Calculated properties

Calculations on Sn incorporated on the Ga sublattice (Sn_Ga) (site 3 of 3) in monoclinic In4Ga3AlN8 (Pm) (1/6 substitution) with PBE yield a cell length a of 8.088 angstrom, a lattice parameter b of 3.395 angstrom, a c of 8.162 angstrom, a ⟨d_NN⟩ (dopant site, 4-fold coordination) of 2.116 angstrom and a relative change in volume per atom of 2.584 %.